Computed values

1. La4Bi2N2S (C2/m): r2SCAN+rVV10 states at Fermi level with spin-orbit coupling 0.24 per eV per atom
2. cubic AgPdPtSb (F-43m): DFT (r2SCAN) interband ε2 (0.5 eV) 70, interband ε2 (0.75 eV) 58, interband ε2 (1 eV) 30, interband ε2 (1.25 eV) 10, interband ε2 (1.5 eV) 6.3, interband ε2 (2 eV) 8.1